[r2SCAN+rVV10] defect chalcopyrite HgIn2Te4(110) slab (I-4) (remark: may be polar): surface formation energy = 0.5 J/m2
[r2SCAN] NdMnIrSi2 (I-4m2) (remark: 4f moments left out): magnetization M = 0.0 μB per atom
[r2SCAN] Sc6TcPd5 (Cmmm), neutral Sc monovacancy, scandium chemical potential at its upper limit: formation enthalpy = 2.7 eV
[r2SCAN] Ti2CuSi2(201) slab (P4/mbm): surface formation energy = 1.8 J/m2